Computed values

HSE run on rock-salt niobium(IV) carbide, iron replacing niobium (FeNb), 1-in-27 replacement (remark: doubtful) finished: substitution energy = 2.8 eV
GGA-PBEsol run on MnRhCoSi (F-43m), (110) surface, 6.1 Å film finished: surface energy = 2.1 J/m²
r²SCAN+SOC run on SrAuZn3 intermetallic (I4mm), (100) surface, 6.4 Å thick film finished: surface energy = 0.9 J/m²
r²SCAN run on ruthenium cobalt sulfide (RuCo8S8) (I4/mmm), selenium replacing sulfur (SeS) (4-fold site), 1-in-16 replacement finished: substitution energy = 0.7 eV